DFT results

MoSiC2 [R3m, No. 160]; PET-MAD-S 1.6 (machine-learned potential); arithmetic mean of the Voigt and Reuss shear moduli: 106.6 GPa; Young's modulus (Voigt–Reuss–Hill average): 273.5 GPa; C11: 381.6 GPa; C12: 124.6 GPa; C13: 114.6 GPa; C33: 425.2 GPa
La4Zn2O [I4/mmm]; MACE-MPA-0 (machine-learned potential); arithmetic mean of the Voigt and Reuss shear moduli: 23.48 GPa; Young's modulus (Voigt–Reuss–Hill average): 61.98 GPa; C11: 98.01 GPa; C12: 33.74 GPa; C13: 43.07 GPa; C33: 80.69 GPa